DFT results

α-cristobalite SiO₂(101) surface with 4.9 single silanol groups per nm², band of the Si-O stretch of OH bonded to Si (mixed with the bend of OH bonded to Si; motion of the slab's own bonds; 4 modes per cell) at the reacting site before the step O-H* + HfCp(NMe2)3 → O-Hf(C5H5)(NMe2)2* + HNMe2, computational cell 1.6 nm² in area
functional: DFT (PBEsol)
remark: not checked against measurements
infrared intensity (per cell, field normal to the surface): 370 km/mol

Si(110) with adsorbed H covering the rest of the surface, band of the bend of H bonded to two Si (one mode per cell) at the reacting site after the step SiH3* → SiH* + H2(g) (at two bonded surface atoms (Si-SiH3 and Si-H)), computational cell 1.3 nm² in area
functional: DFT (PBEsol)
remark: not checked against measurements; the product may have lower forms; rough, from few k-points
infrared intensity (per cell, summed over both in-plane directions): 1000 km/mol